DFT results

trigonal BaSiSb$_2$ (space group P3m1)
functional: GGA-PBEsol
theoretical E$_{gap}$: 0.00 eV

B3PAs2 (space group Imm2), +2.4% biaxial strain in the (100) plane
functional: PBEsol+D3(BJ)
ΔE vs. the undeformed cell: 17.04 meV/atom
average in-plane normal stress (+ tensile, − compressive): 8.788 GPa